DFT results

* Fe3GeC (Cmcm): r²SCAN net magnetic moment μ 0.00 μ_B/atom
* Cr2C (P-31m): r²SCAN net magnetic moment μ 0.00 μ_B/atom
* Cs3Cr2Br9 (P63/mmc, no. 194): r2SCAN+U+rVV10 net magnetic moment μ 0.00 μ_B/atom
* MnAu2Zn (P4/mmm, no. 123): r²SCAN net magnetic moment μ 0.00 μ_B/atom; vs experiment: MnAu2Zn (B2, Pm-3m): saturation moment per atom = 1.15 μB
* Y2Co2Zn (P4/mbm, no. 127): r²SCAN net magnetic moment μ 0.00 μ_B/atom
* CsTeCl6 (R-3m, no. 166): r2SCAN+rVV10 net magnetic moment μ 0.00 μ_B/atom
* C16H38Cl2CuN6O8 (P-1, no. 2): r2SCAN+rVV10 net magnetic moment μ 0.01 μ_B/atom
* Am5Tc2O12 (C2/m, no. 12): r²SCAN net magnetic moment μ 1.53 μ_B/atom
* CoIn6Sn2 (P-62m, no. 189): r²SCAN net magnetic moment μ 0.00 μ_B/atom
* Fe2Rh9Zn (P4/mmm, no. 123): r²SCAN net magnetic moment μ 0.00 μ_B/atom
* NaNp2Cl8 (P-1, no. 2): r2SCAN+rVV10 net magnetic moment μ 0.64 μ_B/atom
* Sr4Cu3Si (Pmm2): r²SCAN net magnetic moment μ 0.04 μ_B/atom
* ZrH2Cl3 (P63/mmc, no. 194): r2SCAN+rVV10 net magnetic moment μ 0.02 μ_B/atom
* NiRh5Al6 (Immm, no. 71): r²SCAN net magnetic moment μ 0.04 μ_B/atom
* Cu2NiSe3 (Cc, no. 9): r²SCAN net magnetic moment μ 0.00 μ_B/atom
* Mg2ZnNpO6 (R3, no. 146): r2SCAN+U net magnetic moment μ 0.10 μ_B/atom